Compound & Method & Remark & Result \\
\hline
single molybdenum adatom on W(110) whose surface layer is a quarter Sn & DFT-PBEsol & not checked against measurements; the added element's arrangement is assumed & hopping diffusion barrier in the easiest direction 1.905 eV; barrier for exchange with a surface atom 2.104 eV \\
single Ag adatom on H/Ru(0001) (θ_H = 1 ML in fcc hollows) & r2SCAN+rVV10 & this method missed its lab check on barriers & hopping diffusion barrier in the easiest direction 0.234 eV \\
single Nb adatom on the Co(0001) surface & RPBE & the same calculation in r2SCAN+rVV10 missed its lab check on barriers & hopping diffusion barrier in the easiest direction 0.267 eV \\
single copper adatom on copper (111) with platinum on a quarter of the top-layer lattice sites & DFT-PBEsol & not checked against measurements; the added element's arrangement is assumed & hopping diffusion barrier in the easiest direction 0.114 eV \\